Simulation summary

With HSE06+rVV10 on r2SCAN+rVV10 geometries, we obtain for a single In adatom on freestanding graphene with one C vacancy, lattice expanded 6% in both in-plane directions (remark: the same calculation in r2SCAN+rVV10 missed its lab check) a most favourable site energy, adatom on the perfect sheet taken as zero of -2.81 eV and a transition-state energy of through-layer migration, adatom on the pristine layer as reference of -2.58 eV.
Calculations on an isolated Se atom on unsupported monolayer WS2 (1H phase) with one upper-surface S vacancy with rev-vdW-DF2 on r2SCAN+rVV10 geometries (remark: r2SCAN+rVV10 missed the one such barrier measured; bonds of the sheet break open; the guest pulls one of the sheet's atoms from its place; partly strain, at r2SCAN+rVV10's lattice constant) yield a relative energy of the penetration transition state, pristine-sheet adatom reference of 4.26 eV.
Calculations on one C atom on unsupported monolayer graphene containing a six-atom ring vacancy with substitutional N at its 6 edge sites with RPBE-D3(0) on r2SCAN+rVV10 geometries (remark: barely checked against measurements) yield an energy of the most stable site referenced to the pristine-sheet adatom of -2.96 eV.